Simulation summary

## Pt5GaP (space group P4/mmm), r2SCAN structure
hybrid DFT (HSE06) results
remark: the lattice has imaginary phonons at 295 K in one or more functionals
ballistic conductance per unit area across the (001) plane: 0.189 ×10¹⁵ S/m²
ballistic conductance per unit area across the (100) plane: 0.160 ×10¹⁵ S/m²
ballistic conductance per unit area across the (110) plane: 0.161 ×10¹⁵ S/m²
ballistic conductance per unit area across the (101) plane: 0.172 ×10¹⁵ S/m²
ballistic conductance per unit area across the (111) plane: 0.167 ×10¹⁵ S/m²

## Li₂CdSn intermetallic (space group Fm3̄m), r2SCAN structure
r²SCAN + SOC results
remark: the lattice has imaginary phonons at 295 K in one or more functionals
ballistic conductance per unit area across the (001) plane: 0.507 ×10¹⁵ S/m²
ballistic conductance per unit area across the (110) plane: 0.569 ×10¹⁵ S/m²
ballistic conductance per unit area across the (111) plane: 0.584 ×10¹⁵ S/m²

## niobium aluminum carbide Nb₄AlC₃ (space group P6₃/mmc), r2SCAN structure
hybrid DFT (HSE06) results
ballistic conductance per unit area across the (0001) plane: 0.228 ×10¹⁵ S/m²
ballistic conductance per unit area across the (101̄0) plane: 0.363 ×10¹⁵ S/m²
ballistic conductance per unit area across the (112̄0) plane: 0.369 ×10¹⁵ S/m²
ballistic conductance per unit area across the (101̄1) plane: 0.363 ×10¹⁵ S/m²

## ScPd (space group Pm-3m)
DFT (PBEsol) results
remark: not checked against measurements
ballistic conductance per unit area across the (001) plane: 0.877 ×10¹⁵ S/m²
ballistic conductance per unit area across the (110) plane: 0.991 ×10¹⁵ S/m²
ballistic conductance per unit area across the (111) plane: 1.04 ×10¹⁵ S/m²
direction-averaged specific Sharvin conductance: 0.987 ×10¹⁵ S/m²

## lanthanum arsenide La₄As₃ (space group I4̄3d), r2SCAN structure
DFT (PBEsol) results
remark: without dispersion, so weakly bound layers or chains may lie too far apart
ballistic conductance per unit area across the (001) plane: 0.326 ×10¹⁵ S/m²
ballistic conductance per unit area across the (110) plane: 0.319 ×10¹⁵ S/m²
ballistic conductance per unit area across the (111) plane: 0.321 ×10¹⁵ S/m²

## CaPdPb intermetallic (space group P6̄2m), r2SCAN structure
hybrid DFT (HSE06) results
ballistic conductance per unit area across the (0001) plane: 0.379 ×10¹⁵ S/m²
ballistic conductance per unit area across the (101̄0) plane: 0.314 ×10¹⁵ S/m²
ballistic conductance per unit area across the (112̄0) plane: 0.318 ×10¹⁵ S/m²
ballistic conductance per unit area across the (101̄1) plane: 0.393 ×10¹⁵ S/m²

## vanadium boride V₃B₂ (space group P4/mbm), r2SCAN structure
hybrid DFT (HSE06) results
ballistic conductance per unit area across the (001) plane: 0.654 ×10¹⁵ S/m²
ballistic conductance per unit area across the (100) plane: 0.437 ×10¹⁵ S/m²
ballistic conductance per unit area across the (110) plane: 0.426 ×10¹⁵ S/m²
ballistic conductance per unit area across the (101) plane: 0.592 ×10¹⁵ S/m²
ballistic conductance per unit area across the (111) plane: 0.550 ×10¹⁵ S/m²

## ZrPtGe (space group Pnma), r2SCAN structure, axes b < a < c
hybrid DFT (HSE06) results
remark: its Fermi surface is small, so slight doping could change this greatly
ballistic conductance per unit area across the (001) plane: 0.0340 ×10¹⁵ S/m²
ballistic conductance per unit area across the (100) plane: 0.0313 ×10¹⁵ S/m²
ballistic conductance per unit area across the (010) plane: 0.0499 ×10¹⁵ S/m²
ballistic conductance per unit area across the (110) plane: 0.0468 ×10¹⁵ S/m²
ballistic conductance per unit area across the (101) plane: 0.0333 ×10¹⁵ S/m²
ballistic conductance per unit area across the (011) plane: 0.0470 ×10¹⁵ S/m²

## lithium strontium germanide LiSr₂Ge₃ (space group Pnnm), r2SCAN structure, axes c < a < b
DFT (r2SCAN) results
ballistic conductance per unit area across the (111) plane: 0.234 ×10¹⁵ S/m²

## lutetium ruthenium boride LuRu₃B₂ (space group P6/mmm)
RPBE results
remark: not checked against measurements; the lattice has imaginary phonons at 295 K in one or more functionals
ballistic conductance per unit area across the (0001) plane: 0.767 ×10¹⁵ S/m²
ballistic conductance per unit area across the (101̄0) plane: 0.560 ×10¹⁵ S/m²
ballistic conductance per unit area across the (112̄0) plane: 0.559 ×10¹⁵ S/m²
ballistic conductance per unit area across the (101̄1) plane: 0.729 ×10¹⁵ S/m²
direction-averaged specific Sharvin conductance: 0.653 ×10¹⁵ S/m²

## pyrochlore Bi₂Ir₂O₇, r2SCAN structure
DFT (r2SCAN) results
ballistic conductance per unit area across the (001) plane: 0.330 ×10¹⁵ S/m²
ballistic conductance per unit area across the (110) plane: 0.333 ×10¹⁵ S/m²
ballistic conductance per unit area across the (111) plane: 0.314 ×10¹⁵ S/m²

## niobium nickel boride NbNiB (space group Cmcm), r2SCAN structure, axes c < a < b
r²SCAN + SOC results
ballistic conductance per unit area across the (001) plane: 0.501 ×10¹⁵ S/m²
ballistic conductance per unit area across the (100) plane: 0.551 ×10¹⁵ S/m²
ballistic conductance per unit area across the (010) plane: 0.287 ×10¹⁵ S/m²
ballistic conductance per unit area across the (110) plane: 0.544 ×10¹⁵ S/m²
ballistic conductance per unit area across the (101) plane: 0.521 ×10¹⁵ S/m²
ballistic conductance per unit area across the (011) plane: 0.492 ×10¹⁵ S/m²

## nickel antimonide NiSb₃ (space group Im3̄), r2SCAN structure
DFT (r2SCAN) results
ballistic conductance per unit area across the (001) plane: 0.410 ×10¹⁵ S/m²
ballistic conductance per unit area across the (110) plane: 0.440 ×10¹⁵ S/m²
ballistic conductance per unit area across the (111) plane: 0.450 ×10¹⁵ S/m²

## perovskite CaNiH₃, r2SCAN structure
DFT (r2SCAN) results
ballistic conductance per unit area across the (001) plane: 0.447 ×10¹⁵ S/m²
ballistic conductance per unit area across the (110) plane: 0.560 ×10¹⁵ S/m²
ballistic conductance per unit area across the (111) plane: 0.614 ×10¹⁵ S/m²

## magnesium nickel germanide MgNiGe (space group Pnma)
hybrid DFT (HSE06) results
remark: not checked against measurements
ballistic conductance per unit area across the (001) plane: 0.493 ×10¹⁵ S/m²
ballistic conductance per unit area across the (100) plane: 0.413 ×10¹⁵ S/m²
ballistic conductance per unit area across the (010) plane: 0.629 ×10¹⁵ S/m²
ballistic conductance per unit area across the (110) plane: 0.581 ×10¹⁵ S/m²
ballistic conductance per unit area across the (101) plane: 0.475 ×10¹⁵ S/m²
ballistic conductance per unit area across the (011) plane: 0.620 ×10¹⁵ S/m²

## ZrIr intermetallic (space group Cmcm), r2SCAN structure, axes a < c < b
r²SCAN + SOC results
ballistic conductance per unit area across the (111) plane: 0.524 ×10¹⁵ S/m²

## Ca2Pt2Cd (space group Immm), r2SCAN structure, axes a < b < c
LAK results
ballistic conductance per unit area across the (111) plane: 0.552 ×10¹⁵ S/m²

## Ca3Ag2Al7 (space group R-3m), r2SCAN structure
r²SCAN + SOC results
ballistic conductance per unit area across the (0001) plane: 0.319 ×10¹⁵ S/m²
ballistic conductance per unit area across the (101̄0) plane: 0.508 ×10¹⁵ S/m²
ballistic conductance per unit area across the (112̄0) plane: 0.522 ×10¹⁵ S/m²
ballistic conductance per unit area across the (101̄1) plane: 0.503 ×10¹⁵ S/m²

## SrCd₂ intermetallic (space group Imma), r2SCAN structure, axes a < b < c
DFT (r2SCAN) results
ballistic conductance per unit area across the (111) plane: 0.373 ×10¹⁵ S/m²

## MgAg₂In intermetallic (space group Fm3̄m)
LAK results
remark: not checked against measurements; the lattice has imaginary phonons at 295 K in one or more functionals
ballistic conductance per unit area across the (001) plane: 0.605 ×10¹⁵ S/m²
ballistic conductance per unit area across the (110) plane: 0.602 ×10¹⁵ S/m²
ballistic conductance per unit area across the (111) plane: 0.629 ×10¹⁵ S/m²
direction-averaged specific Sharvin conductance: 0.612 ×10¹⁵ S/m²

## cubic LuCu₅, r2SCAN structure
r²SCAN + SOC results
ballistic conductance per unit area across the (001) plane: 0.520 ×10¹⁵ S/m²
ballistic conductance per unit area across the (110) plane: 0.550 ×10¹⁵ S/m²
ballistic conductance per unit area across the (111) plane: 0.537 ×10¹⁵ S/m²

## L21 YAu₂In, r2SCAN structure
DFT (r2SCAN) results
ballistic conductance per unit area across the (001) plane: 0.635 ×10¹⁵ S/m²
ballistic conductance per unit area across the (110) plane: 0.631 ×10¹⁵ S/m²
ballistic conductance per unit area across the (111) plane: 0.671 ×10¹⁵ S/m²

## calcium cobalt silicide CaCo₂Si₂ (space group I4/mmm), r2SCAN structure
hybrid DFT (HSE06) results
ballistic conductance per unit area across the (001) plane: 0.552 ×10¹⁵ S/m²
ballistic conductance per unit area across the (100) plane: 0.409 ×10¹⁵ S/m²
ballistic conductance per unit area across the (110) plane: 0.400 ×10¹⁵ S/m²
ballistic conductance per unit area across the (101) plane: 0.440 ×10¹⁵ S/m²
ballistic conductance per unit area across the (111) plane: 0.411 ×10¹⁵ S/m²

## hafnium nickel silicide HfNi₂Si₂ (space group I4/mmm), r2SCAN structure
LAK results
ballistic conductance per unit area across the (001) plane: 0.904 ×10¹⁵ S/m²
ballistic conductance per unit area across the (100) plane: 0.684 ×10¹⁵ S/m²
ballistic conductance per unit area across the (110) plane: 0.650 ×10¹⁵ S/m²
ballistic conductance per unit area across the (101) plane: 0.729 ×10¹⁵ S/m²
ballistic conductance per unit area across the (111) plane: 0.663 ×10¹⁵ S/m²